Within HSE06, Ni substituting for Pt in PtAuAgZn (space group P4mm) (1 in 8) is found to have a substitution energy of 0.9 eV.

Within r²SCAN, the point defect Pt_Cu in orthorhombic CuGeO₃ (space group Pmma) (1 in 6) (remark: not the ground state; doubtful: it includes the strain energy of another functional's geometry) is found to have a substitution energy of 1.4 eV.

The point defect As_O in Zn₂CdMgO₄ (space group I-4) (1 in 16) was studied in SOGGA (remark: doubtful: it includes the strain energy of another functional's geometry), where its substitution energy equals 5.0 eV.

Within vdW-DF2, the point defect Hf_Cu in Cu₂BaO₂ (space group I4₁/amd) (1 in 12) (remark: doubtful: it includes the strain energy of another functional's geometry) is found to have a substitution energy of -0.1 eV.

Within PBEsol, the point defect Ag_Pt in Cu₃Pt (space group Pm-3m) (1 in 8) is found to have a substitution energy of 0.6 eV.

Within AM05, the point defect Hg_Cu in stannite SnCdCu₂S₄ (space group I-42m) (1 in 8) (remark: doubtful: it includes the strain energy of another functional's geometry) is found to have a substitution energy of 1.1 eV.

Within PET-OMat-S+D3(BJ) (machine-learned potential), P substituting for C in CdC2O4 (space group P21/c) (1 in 8) is found to have a substitution energy of -0.5 eV.

Within r²SCAN, the point defect Ti_Hf in CrHf₂B₆ (space group P-31m) (1 in 6) is found to have a substitution energy of -0.2 eV.

The point defect Te_Cd in wurtzite CdS (1 in 24) was studied in r2SCAN+D3(BJ)-ATM, where its substitution energy equals 3.4 eV.

Within PBEsol, the point defect Cd_Sn (site 1 of 2) in Sn₃AgPd₁₂ (space group P4/mmm) (1 in 6) is found to have a substitution energy of 1.1 eV.

The point defect Sb_Pd in pyrite-type PdSe₂ (1 in 8) was studied in HSE06, where its substitution energy equals 1.3 eV.

Within r²SCAN, the point defect Br_Te in AuCo₂Te₄ (space group I4₁/amd) (1 in 16) is found to have a substitution energy of 0.1 eV.

Within PBEsol, the point defect Pb_Al (11-fold site) in Al₃Pt₂ (space group P-3m1) (1 in 27) is found to have a substitution energy of 2.4 eV.

Within vdW-DF-cx, the point defect Ti_Zr (site 1 of 2) in Co₃ZrB₂ (space group R-3m) (1 in 6) (remark: doubtful: it includes the strain energy of another functional's geometry) is found to have a substitution energy of 0.3 eV.

In substituting for Cd (site 4 of 7) in Cd7SSe2Te4 (space group Cm) (1 in 14) was studied in r2SCAN+rVV10, where its substitution energy equals 0.8 eV.

Within r2SCAN+rVV10, the point defect Rh_Co in C15 Co₂Nb (space group Fd-3m) (1 in 16) is found to have a substitution energy of -0.3 eV.